Calculated properties

1. face-centered cubic Ru: r²SCAN density of states at the Fermi level 1.05 per eV per atom